First-principles data

Cu3 Mg3 Ni2 Sb3 (P3m1) | r²SCAN | volume 17.5 Å³ per atom
RbAuHfTe3 (P21/m) | r²SCAN+rVV10 | energy of formation -0.87 eV per atom
Ag2Ba3O5Br (P4/mmm) | r²SCAN+rVV10 | net moment 0.00 μB per atom
Ti2CBr2 (R-3m) | r²SCAN+D3 | volume 17.1 Å³ per atom
Al1 Cl7 Se1 (R3m) | r²SCAN+D4 | density 1.94 g/cm³
Al1 K2 Na1 Sb2 (Ibam) | GGA-PBE | energy of formation -0.48 eV per atom
Hf7 O20 Sn3 (Pc) | r²SCANh | net moment 0.00 μB per atom
B7 Mg2 Ni20 (Fm-3m) | GGA-PBEsol | energy of formation -0.28 eV per atom